Relaxed structures from a DFT study of Ni on Ge's site at the perfect screw dislocation in Ge (Fd-3m)

They can include metastable forms and reference structures, such as a clean host or a free molecule. Learned potentials proposed many of the starting structures, and made any amorphous part.

The defect in the dipole's cell (Ge575Ni, net moment 2 μB), relaxed in r2SCAN:
576
Lattice="21.2816 -19.7002 2.0054 20.7081 19.7002 -2.014 0 0 16.0607" pbc="T T T"
Ge 30.173 10.252 -1.002
Ge 27.837 9.482 -0.774
Ge 13.866 6.901 -0.659
Ge 13.871 9.36 -0.723
Ge 25.522 6.195 -0.563
Ge 16.188 10.205 -0.583
Ge 23.175 10.287 -0.568
Ge 25.487 13.593 -0.61
Ge 18.554 6.136 -0.49
Ge 20.868 6.982 -0.479
Ge 20.857 9.443 -0.524
Ge 16.187 12.666 -0.549
Ge 23.167 12.75 -0.517
Ge 18.501 13.508 -0.473
Ge 18.587 3.677 -0.343
Ge 18.477 15.968 -0.336
Ge 20.782 16.824 -0.315
Ge 20.718 19.28 -0.057
Ge 14.191 -0.477 0.049
Ge 16.45 0.372 -0.032
Ge 40.812 0.408 0.001
Ge 5.836 0.475 0.082
Ge 30.068 0.55 0.287
Ge 25.751 -3.666 0.413
Ge 14.118 -2.941 0.376
Ge 5.711 2.924 0.374
Ge 36.074 3.625 0.4
Ge 33.76 2.758 0.523
Ge 28.069 -2.819 0.558
Ge 8.045 3.674 0.629
Ge 11.829 -6.297 0.75
Ge 11.837 -3.877 0.669
Ge 8.041 6.153 0.734
Ge 30.461 -6.971 0.872
Ge 31.352 6.97 0.878
Ge 10.356 9.42 1.012
Ge 31.361 9.432 0.954
Ge 9.474 -6.987 1.084
Ge 10.358 6.953 1.091
Ge 32.775 -6.169 1.23
Ge 28.997 6.279 1.214
Ge 12.694 10.192 1.238
Ge 32.775 -3.69 1.333
Ge 28.987 3.859 1.293
Ge 26.677 10.291 1.286
Ge 26.675 12.761 1.346
Ge 7.066 -2.772 1.437
Ge 12.752 2.797 1.404
Ge 15.051 6.104 1.397
Ge 17.362 9.401 1.441
Ge 24.35 9.473 1.422
Ge 15.012 13.483 1.446
Ge 15.072 3.641 1.549
Ge 22.042 6.168 1.536
Ge 17.371 6.94 1.491
Ge 24.357 7.012 1.456
Ge 19.679 10.243 1.483
Ge 19.669 12.703 1.528
Ge 21.982 13.548 1.516
Ge 4.75 -3.637 1.56
Ge 35.107 -2.938 1.588
Ge 26.708 2.92 1.587
Ge 10.755 -0.567 1.675
Ge 19.761 2.855 1.701
Ge 22.067 3.706 1.677
Ge 21.95 16.007 1.662
Ge 34.985 -0.489 1.877
Ge 26.633 0.455 1.912
Ge 17.544 -0.459 2.038
Ge 24.376 -0.401 1.994
Ge 2.29 0.443 1.984
Ge 12.972 0.369 1.965
Ge 19.844 0.399 1.983
Ge 37.302 0.377 1.983
Ge 6.973 -0.337 2.113
Ge 20.04 -16.837 2.275
Ge 22.346 -15.981 2.293
Ge 22.236 -3.705 2.306
Ge 17.601 -2.919 2.286
Ge 22.319 -13.522 2.434
Ge 19.955 -7.007 2.448
Ge 15.291 -3.759 2.386
Ge 24.541 -2.848 2.35
Ge 37.258 2.825 2.356
Ge 4.539 3.747 2.387
Ge 17.661 -12.767 2.482
Ge 24.633 -12.682 2.512
Ge 17.651 -10.304 2.534
Ge 19.969 -9.466 2.494
Ge 15.307 -6.217 2.529
Ge 22.27 -6.163 2.458
Ge 15.339 -13.606 2.571
Ge 24.628 -10.221 2.553
Ge 26.953 -6.922 2.625
Ge 10.627 -2.893 2.615
Ge 12.991 -9.499 2.74
Ge 26.946 -9.381 2.689
Ge 12.992 -7.048 2.744
Ge 29.31 -3.655 2.695
Ge 32.547 3.64 2.66
Ge 29.291 -6.128 2.816
Ge 9.199 3.01 2.763
Ge 32.545 6.11 2.804
Ge 30.098 0.594 2.93
Ge 9.103 0.599 3.047
Ge 30.177 10.266 3.019
Ge 33.981 -7.054 3.235
Ge 8.301 -6.129 3.163
Ge 30.196 3.004 3.214
Ge 11.547 6.115 3.17
Ge 8.316 -3.654 3.282
Ge 11.552 3.643 3.314
Ge 27.845 7.02 3.286
Ge 13.863 9.397 3.298
Ge 27.845 9.481 3.272
Ge 31.62 -2.893 3.362
Ge 13.872 6.931 3.363
Ge 16.189 10.213 3.432
Ge 23.171 10.279 3.445
Ge 25.483 13.581 3.393
Ge 18.546 6.129 3.523
Ge 25.523 6.201 3.461
Ge 20.862 6.975 3.532
Ge 20.854 9.436 3.488
Ge 16.181 12.674 3.466
Ge 23.165 12.74 3.495
Ge 18.495 13.517 3.543
Ge 36.281 -3.758 3.592
Ge 3.545 -2.833 3.627
Ge 16.264 2.815 3.617
Ge 25.541 3.742 3.59
Ge 38.588 -2.911 3.693
Ge 23.237 2.891 3.707
Ge 18.576 3.668 3.668
Ge 18.47 15.979 3.684
Ge 20.776 16.829 3.705
Ge 38.534 -0.451 3.935
Ge 27.969 -0.345 3.863
Ge 3.379 -0.387 3.981
Ge 21.006 -0.426 4.022
Ge 16.311 0.367 3.99
Ge 23.288 0.435 3.991
Ge 33.966 0.37 4.012
Ge 40.835 0.404 3.987
Ge 20.694 19.286 3.987
Ge 13.991 -0.493 4.099
Ge 5.637 0.464 4.064
Ge 23.518 -16.802 4.277
Ge 18.862 -16.022 4.318
Ge 18.771 -3.747 4.312
Ge 21.072 -2.884 4.284
Ge 31.751 -0.569 4.303
Ge 25.742 -3.646 4.425
Ge 14.116 -2.942 4.391
Ge 5.708 2.928 4.39
Ge 36.066 3.645 4.428
Ge 18.84 -13.56 4.471
Ge 25.799 -13.496 4.527
Ge 21.159 -12.713 4.456
Ge 21.125 -10.25 4.528
Ge 16.484 -7.036 4.525
Ge 23.448 -6.963 4.495
Ge 18.804 -6.213 4.463
Ge 28.057 -2.78 4.541
Ge 14.167 -12.788 4.627
Ge 16.492 -9.495 4.563
Ge 23.453 -9.428 4.552
Ge 25.767 -6.114 4.586
Ge 11.781 -3.69 4.645
Ge 33.748 2.799 4.572
Ge 28.123 -12.684 4.697
Ge 14.171 -10.334 4.7
Ge 28.121 -10.228 4.714
Ge 7.989 3.863 4.684
Ge 11.785 -6.169 4.752
Ge 7.997 6.283 4.765
Ge 30.465 -6.987 4.893
Ge 31.358 6.951 4.883
Ge 30.453 -9.447 4.969
Ge 10.362 9.429 5.028
Ge 31.359 9.417 4.963
Ge 9.469 -6.968 5.11
Ge 10.353 6.968 5.1
Ge 32.821 -6.298 5.229
Ge 29.042 6.15 5.243
Ge 32.83 -3.878 5.307
Ge 29.044 3.67 5.348
Ge 12.692 10.21 5.283
Ge 26.659 10.316 5.299
Ge 7.075 -2.814 5.418
Ge 15.049 6.09 5.41
Ge 24.344 9.473 5.438
Ge 26.658 12.773 5.365
Ge 12.763 2.759 5.452
Ge 22.033 6.171 5.55
Ge 17.369 6.935 5.507
Ge 24.348 7.011 5.472
Ge 17.362 9.399 5.455
Ge 19.681 10.242 5.496
Ge 19.673 12.705 5.539
Ge 15.015 13.485 5.471
Ge 21.989 13.552 5.528
Ge 4.756 -3.657 5.561
Ge 35.11 -2.94 5.601
Ge 26.71 2.919 5.603
Ge 15.08 3.621 5.569
Ge 9.071 0.553 5.689
Ge 19.753 2.856 5.711
Ge 22.059 3.711 5.688
Ge 21.961 16.015 5.672
Ge 35.185 -0.475 5.926
Ge 26.833 0.469 5.893
Ge 17.538 -0.463 6.001
Ge 6.855 -0.385 5.977
Ge 24.513 -0.394 6.003
Ge 2.284 0.445 6.05
Ge 19.82 0.398 5.971
Ge 37.444 0.378 6.006
Ge 12.854 0.324 6.128
Ge 20.047 -16.839 6.286
Ge 22.347 -15.98 6.306
Ge 22.247 -3.701 6.327
Ge 17.592 -2.921 6.288
Ge 15.286 -3.767 6.404
Ge 24.558 -2.843 6.378
Ge 37.278 2.826 6.361
Ge 4.537 3.752 6.398
Ge 22.307 -13.511 6.477
Ge 17.658 -12.752 6.504
Ge 24.627 -12.675 6.527
Ge 19.973 -7.057 6.481
Ge 15.309 -6.226 6.538
Ge 22.273 -6.167 6.487
Ge 15.341 -13.595 6.598
Ge 17.688 -10.291 6.556
Ge 24.608 -10.214 6.596
Ge 20.05 -9.544 6.639
Ge 26.949 -6.952 6.632
Ge 9.199 2.877 6.629
Ge 12.985 -9.499 6.724
Ge 26.947 -9.417 6.701
Ge 12.984 -7.039 6.708
Ge 29.27 -3.662 6.679
Ge 32.508 3.638 6.709
Ge 29.273 -6.133 6.823
Ge 10.629 -3.022 6.778
Ge 32.526 6.113 6.83
Ge 31.72 -0.615 6.945
Ge 30.175 10.251 7.028
Ge 10.725 -0.612 7.062
Ge 8.28 -6.126 7.188
Ge 31.622 -3.025 7.23
Ge 11.527 6.109 7.177
Ge 33.975 -7.032 7.302
Ge 8.277 -3.656 7.33
Ge 11.511 3.636 7.297
Ge 27.835 7.029 7.25
Ge 13.871 9.362 7.307
Ge 27.839 9.481 7.256
Ge 30.198 2.875 7.378
Ge 13.866 6.902 7.371
Ge 16.188 10.206 7.447
Ge 25.487 13.594 7.42
Ge 18.554 6.137 7.541
Ge 25.522 6.194 7.467
Ge 20.857 9.444 7.506
Ge 23.175 10.287 7.461
Ge 16.187 12.668 7.481
Ge 23.167 12.751 7.514
Ge 36.278 -3.757 7.604
Ge 3.565 -2.834 7.632
Ge 16.282 2.822 7.642
Ge 25.536 3.735 7.608
Ge 20.868 6.982 7.551
Ge 18.501 13.51 7.557
Ge 38.582 -2.907 7.719
Ge 23.228 2.89 7.712
Ge 18.587 3.677 7.687
Ge 18.477 15.971 7.694
Ge 20.782 16.828 7.714
Ge 33.849 0.325 7.877
Ge 38.531 -0.451 8.004
Ge 3.518 -0.383 8.002
Ge 20.982 -0.427 8.009
Ge 27.851 -0.39 8.028
Ge 16.449 0.374 7.997
Ge 23.283 0.43 7.956
Ge 40.812 0.412 8.03
Ge 20.717 19.287 7.974
Ge 14.19 -0.478 8.08
Ge 5.838 0.478 8.112
Ge 23.511 -16.792 8.3
Ge 18.874 -16.013 8.326
Ge 18.762 -3.741 8.315
Ge 21.065 -2.885 8.294
Ge 30.068 0.549 8.318
Ge 21.131 -12.562 8.443
Ge 25.75 -3.669 8.443
Ge 14.119 -2.942 8.405
Ge 5.712 2.927 8.4
Ge 36.073 3.629 8.429
Ge 18.865 -13.546 8.477
Ge 25.798 -13.488 8.545
Ni 21.155 -10.263 8.521
Ge 16.478 -7.042 8.539
Ge 23.456 -7 8.503
Ge 18.799 -6.209 8.463
Ge 14.151 -12.775 8.646
Ge 16.491 -9.505 8.575
Ge 23.313 -9.473 8.559
Ge 25.769 -6.133 8.598
Ge 28.07 -2.819 8.59
Ge 33.759 2.759 8.554
Ge 14.157 -10.307 8.711
Ge 11.838 -3.878 8.699
Ge 8.045 3.675 8.658
Ge 28.115 -12.661 8.763
Ge 28.121 -10.207 8.758
Ge 11.83 -6.298 8.779
Ge 8.042 6.155 8.761
Ge 30.461 -6.971 8.902
Ge 31.351 6.97 8.909
Ge 30.46 -9.438 8.984
Ge 10.358 9.421 9.042
Ge 31.361 9.431 8.983
Ge 9.475 -6.987 9.114
Ge 10.358 6.953 9.121
Ge 28.997 6.278 9.245
Ge 32.776 -6.168 9.261
Ge 28.987 3.858 9.324
Ge 12.696 10.193 9.268
Ge 26.677 10.291 9.315
Ge 32.775 -3.689 9.364
Ge 12.752 2.798 9.434
Ge 15.051 6.105 9.427
Ge 26.675 12.761 9.375
Ge 7.066 -2.772 9.467
Ge 17.371 6.941 9.521
Ge 24.357 7.011 9.486
Ge 17.362 9.402 9.471
Ge 24.35 9.473 9.451
Ge 19.679 10.244 9.513
Ge 15.012 13.484 9.477
Ge 21.982 13.55 9.545
Ge 4.75 -3.635 9.589
Ge 35.108 -2.937 9.619
Ge 26.708 2.919 9.618
Ge 15.071 3.642 9.579
Ge 22.042 6.167 9.566
Ge 19.668 12.705 9.559
Ge 10.755 -0.568 9.704
Ge 19.761 2.854 9.73
Ge 22.067 3.705 9.707
Ge 21.949 16.01 9.692
Ge 34.985 -0.488 9.907
Ge 26.633 0.454 9.942
Ge 24.376 -0.402 10.025
Ge 12.972 0.369 9.994
Ge 19.843 0.397 10.013
Ge 37.303 0.379 10.015
Ge 2.286 0.456 10.006
Ge 17.543 -0.46 10.064
Ge 6.974 -0.336 10.142
Ge 20.039 -16.828 10.303
Ge 22.334 -15.952 10.309
Ge 22.239 -3.71 10.335
Ge 17.599 -2.922 10.309
Ge 22.298 -13.473 10.432
Ge 20.044 -9.531 10.391
Ge 15.29 -3.762 10.415
Ge 24.542 -2.851 10.38
Ge 37.258 2.828 10.385
Ge 4.541 3.751 10.412
Ge 17.658 -12.751 10.498
Ge 24.623 -12.664 10.539
Ge 24.62 -10.201 10.543
Ge 19.966 -7.048 10.469
Ge 22.268 -6.174 10.474
Ge 15.34 -13.603 10.601
Ge 17.689 -10.288 10.567
Ge 15.308 -6.221 10.554
Ge 10.627 -2.894 10.644
Ge 26.946 -9.378 10.72
Ge 26.958 -6.923 10.652
Ge 29.313 -3.654 10.726
Ge 32.547 3.641 10.691
Ge 12.989 -9.5 10.768
Ge 12.993 -7.049 10.774
Ge 29.295 -6.127 10.848
Ge 9.199 3.01 10.792
Ge 32.546 6.11 10.835
Ge 30.097 0.593 10.961
Ge 30.176 10.265 11.048
Ge 9.104 0.6 11.076
Ge 8.301 -6.129 11.193
Ge 30.196 3.003 11.245
Ge 11.547 6.115 11.2
Ge 33.981 -7.053 11.266
Ge 8.316 -3.654 11.312
Ge 11.552 3.644 11.344
Ge 27.845 7.019 11.317
Ge 13.864 9.397 11.329
Ge 27.845 9.481 11.302
Ge 31.622 -2.892 11.394
Ge 13.872 6.931 11.393
Ge 25.482 13.582 11.421
Ge 25.523 6.201 11.491
Ge 20.854 9.436 11.518
Ge 16.189 10.213 11.463
Ge 23.171 10.279 11.474
Ge 16.181 12.673 11.497
Ge 23.164 12.741 11.525
Ge 36.282 -3.757 11.622
Ge 16.264 2.814 11.646
Ge 25.541 3.741 11.62
Ge 18.546 6.129 11.553
Ge 20.862 6.975 11.562
Ge 18.495 13.517 11.574
Ge 38.589 -2.91 11.725
Ge 3.542 -2.827 11.654
Ge 23.237 2.891 11.737
Ge 18.575 3.666 11.698
Ge 18.47 15.978 11.714
Ge 20.775 16.83 11.736
Ge 27.969 -0.346 11.894
Ge 38.535 -0.451 11.966
Ge 3.377 -0.378 12.008
Ge 16.31 0.365 12.018
Ge 23.288 0.434 12.021
Ge 33.967 0.372 12.043
Ge 40.835 0.408 12.018
Ge 20.693 19.284 12.017
Ge 13.989 -0.493 12.129
Ge 21.006 -0.427 12.051
Ge 5.637 0.465 12.092
Ge 23.515 -16.782 12.297
Ge 18.861 -16.017 12.347
Ge 18.77 -3.744 12.33
Ge 21.073 -2.886 12.31
Ge 31.752 -0.568 12.334
Ge 14.114 -2.942 12.418
Ge 5.71 2.93 12.417
Ge 18.835 -13.555 12.485
Ge 25.802 -13.491 12.545
Ge 21.151 -12.703 12.475
Ge 21.124 -10.24 12.502
Ge 23.451 -6.965 12.511
Ge 18.798 -6.209 12.467
Ge 25.743 -3.646 12.454
Ge 36.068 3.647 12.459
Ge 16.484 -9.494 12.581
Ge 23.456 -9.43 12.557
Ge 16.481 -7.035 12.552
Ge 25.77 -6.114 12.612
Ge 28.058 -2.781 12.571
Ge 33.75 2.801 12.602
Ge 14.166 -12.787 12.656
Ge 28.125 -12.681 12.725
Ge 14.167 -10.332 12.727
Ge 28.13 -10.225 12.74
Ge 11.78 -3.69 12.675
Ge 7.99 3.864 12.713
Ge 11.784 -6.17 12.779
Ge 7.999 6.283 12.792
Ge 30.467 -6.986 12.925
Ge 31.357 6.951 12.913
Ge 30.46 -9.447 13
Ge 31.355 9.418 12.994
Ge 9.468 -6.968 13.141
Ge 10.355 6.968 13.13
Ge 10.365 9.429 13.06
Ge 32.822 -6.298 13.261
Ge 32.832 -3.878 13.339
Ge 29.042 6.15 13.274
Ge 12.694 10.21 13.314
Ge 26.659 10.317 13.328
Ge 7.074 -2.813 13.448
Ge 29.043 3.67 13.378
Ge 15.049 6.088 13.44
Ge 26.657 12.774 13.394
Ge 12.762 2.758 13.481
Ge 17.369 6.934 13.538
Ge 24.348 7.012 13.502
Ge 17.362 9.397 13.485
Ge 24.344 9.473 13.468
Ge 19.681 10.241 13.527
Ge 15.014 13.484 13.501
Ge 4.754 -3.654 13.589
Ge 35.11 -2.939 13.632
Ge 26.711 2.919 13.634
Ge 15.079 3.619 13.599
Ge 22.033 6.171 13.58
Ge 19.673 12.703 13.569
Ge 21.989 13.551 13.558
Ge 9.071 0.552 13.719
Ge 19.754 2.855 13.741
Ge 22.059 3.711 13.718
Ge 21.961 16.013 13.702
Ge 26.834 0.47 13.923
Ge 17.538 -0.464 14.029
Ge 35.186 -0.476 13.956
Ge 6.854 -0.385 14.007
Ge 24.515 -0.393 14.034
Ge 19.82 0.397 14
Ge 37.443 0.378 14.037
Ge 2.285 0.442 14.081
Ge 12.854 0.323 14.159
Ge 20.045 -16.837 14.313
Ge 22.349 -15.985 14.333
Ge 17.59 -2.922 14.314
Ge 15.284 -3.764 14.433
Ge 22.249 -3.695 14.355
Ge 24.56 -2.84 14.406
Ge 37.279 2.823 14.391
Ge 4.539 3.745 14.428
Ge 22.323 -13.525 14.472
Ge 17.661 -12.753 14.523
Ge 19.973 -9.456 14.533
Ge 19.962 -6.998 14.494
Ge 22.28 -6.156 14.497
Ge 15.342 -13.592 14.627
Ge 24.639 -12.687 14.554
Ge 17.653 -10.292 14.578
Ge 24.63 -10.228 14.587
Ge 15.303 -6.223 14.563
Ge 26.957 -9.418 14.724
Ge 12.98 -7.039 14.738
Ge 26.949 -6.952 14.659
Ge 29.27 -3.663 14.708
Ge 9.199 2.876 14.659
Ge 32.508 3.639 14.739
Ge 12.978 -9.499 14.752
Ge 10.628 -3.021 14.808
Ge 29.272 -6.134 14.853
Ge 32.525 6.114 14.86
Ge 31.72 -0.615 14.975
Ge 10.724 -0.612 15.093
Ge 8.279 -6.125 15.218
Ge 11.526 6.108 15.208
Ge 33.976 -7.032 15.334
Ge 31.621 -3.025 15.26
Ge 11.511 3.635 15.328
Ge 27.835 7.03 15.28
Ge 8.276 -3.655 15.36
Ge 30.198 2.876 15.408
Ge 36.279 -3.758 15.635
Ge 25.536 3.737 15.638
Ge 3.565 -2.838 15.663
Ge 16.282 2.821 15.673
Ge 23.229 2.891 15.743
Ge 38.582 -2.909 15.75
Ge 33.849 0.323 15.907
Ge 38.531 -0.455 16.034
Ge 3.518 -0.388 16.034
Ge 20.982 -0.426 16.04
Ge 23.283 0.433 15.986
Ge 27.852 -0.39 16.058
Ge 23.514 -16.8 16.329
Ge 18.758 -3.73 16.348
Ge 21.065 -2.881 16.322
Ge 18.873 -16.017 16.359
Ge 18.841 -13.559 16.505
Ge 21.155 -12.717 16.492
Ge 21.143 -10.261 16.543
Ge 23.45 -6.963 16.534
Ge 18.784 -6.19 16.491
Ge 25.807 -13.496 16.576
Ge 16.475 -9.493 16.603
Ge 23.46 -9.423 16.583
Ge 16.469 -7.032 16.57
Ge 25.77 -6.129 16.626
Ge 14.151 -12.776 16.676
Ge 14.148 -10.307 16.74
Ge 28.121 -12.663 16.792
Ge 28.123 -10.209 16.788
Ge 30.461 -9.438 17.013
